Simulation summary

[hybrid DFT (HSE06)] BeCoAlO4 (Pnma): calculated bandgap energy = 4.9 eV